DFT results

crystal, case, functional, remark, average angle between the molecular tails and the surface normal [degrees]
bare Ta(110), "ordered monolayer of the sulfonic acid C8H18O3S (R-SO3H → RSO3* + ½ H2, R = octyl), 5.21 molecules per nm², 2 per cell", rev-vdW-DF2, this kind of calculation missed its lab check; such tilts were far too large, 23
clean (101̄0) facet of GaN, "ordered monolayer of the carboxylic acid C9H18O2 (R-COOH → RCOO* + H*, R = octyl, H* on a surface anion), 4.06 molecules per nm², 2 per cell", rev-vdW-DF2, this kind of calculation missed its lab check; such tilts were far too large, 43
bare rutile SnO2(110), "ordered monolayer of the carboxylic acid C13H10O2 (R-COOH → RCOO* + H*, R = biphenyl-4-yl, H* on a surface anion), 3.11 molecules per nm², 2 per cell", rev-vdW-DF2, this kind of calculation missed its lab check; sensitive to the slab's thickness; such tilts were far too large, 42
bare W₂N(001) crystallizing in the tetragonal β-Mo₂N type, "ordered monolayer of the phosphonic acid C4H11O3P (R-PO(OH)2 → RPO3H* + ½ H2, R = butyl), 3.64 molecules per nm², 2 per cell", rev-vdW-DF2, this kind of calculation missed its lab check; such tilts were far too large, 42
pristine Pt(111), "ordered monolayer of the phosphonic acid C6H7O3P (R-PO(OH)2 → RPO3* + H2, R = phenyl), 4.28 molecules per nm², 2 per cell", rev-vdW-DF2, this kind of calculation missed its lab check; such tilts were far too large, 1
"hydroxylated monoclinic HfO2(-111), with 2.3 terminal OH and 2.3 bridging OH per nm²", "ordered monolayer of the silanetriol C4H12O3Si (O-H* + R-Si(OH)3 → O-Si(OH)2R* + H2O, R = butyl), 4.58 molecules per nm², 2 per cell", rev-vdW-DF2, this kind of calculation missed its lab check; such tilts were far too large; the silanes aren't cross-linked, 17.5
bare wurtzite ZnO(10-10), "ordered monolayer of the sulfonic acid C18H38O3S (R-SO3H → RSO3* + H*, R = octadecyl, H* on a surface anion), 3.98 molecules per nm², 2 per cell", rev-vdW-DF2, this kind of calculation missed its lab check; such tilts were far too large, 44.5
pristine Ag(111), "ordered monolayer of the carboxylic acid C8H8O2 (R-COOH → RCOO* + ½ H2, R = benzyl), 4.63 molecules per nm², 2 per cell", rev-vdW-DF2, this kind of calculation missed its lab check; such tilts were far too large, 30